Calculated properties

At the PBEsol+D3(BJ) level, T2-Al2C2Mg (+2% strain along the [11-20] axis, no transverse cell relaxation) shows an electron band mass of 0.36 mₑ.